Computed values

Within LDA, Sr3Na3AsSb2 [P-62m] (at 6 GPa) is found to have a calculated energy band gap of 0.98 eV.

In2AlBN4 [I-4] was studied in DD-RSH-CAM, where its calculated energy band gap equals 2.69 eV.

Ni2W [Immm] was studied in LDA, where its calculated energy band gap equals 0.00 eV.

Within HSE06, K4H3F [I4/mmm] (at 6 GPa) is found to have a calculated energy band gap of 4.81 eV.